DFT results

formula	space group	functional	result
ZrMoTe4	Pmmn	SCAN+rVV10	formation enthalpy -0.48 eV atom⁻¹
CsMg2Cd2P3	P4mm	SCAN	me* 0.31 m₀